DFT results

amorphous Se₇₂Ga₂₈ / r2SCAN / static dielectric constant: 10.789
amorphous SiO₂–Bi₂O₃–HfO₂ (68.6 mol% SiO₂, 14.3 mol% Bi₂O₃, 17.1 mol% HfO₂) / r2SCAN (remark: a learned potential made the glass) / static dielectric constant: 8.957
amorphous Pb28Bi24Ti13Te35 oxide / r2SCAN (remark: a learned potential made the glass) / static dielectric constant: 26.100